Calculated properties

Crystal; Symmetry; Theory; E − E(P4mm order, 40% unlike pairs) [meV atom⁻¹]
tetragonal YSc₂In₃N₆; I4mm; r2SCAN meta-GGA; -4.331